DFT results

| Formula | System | Theory | Remark | log10 of net reaction events per site per second at 150 °C, disregarding competing reactions | log10 of net reaction events per site per second at 250 °C, disregarding competing reactions | log10 of net reaction events per site per second at 350 °C, disregarding competing reactions |
|---|---|---|---|---|---|---|
| methylated a-SiO2 representing SiOCH, with surface densities of 2.8 nm⁻² for Si-CH3 and 1.4 nm⁻² for OH | reaction O-H* + AlCl3 → O-AlCl2* + HCl at a full inhibitor layer of (dimethylamino)trimethylsilane (bound by SiMe3(NMe2) + H* → SiC3H9* + C2H7N; 0.7 per nm²), 1.45 nm² slab cell, gas phase at 10 Pa | transition-state theory on optB88-vdW//r2SCAN+rVV10 | not checked against measurements; from a constrained structure, not a true saddle; one patch of a glass that a learned potential made; the slab may have a lower form; with estimated vibrations | -6.9 | -5.3 | -4.5 |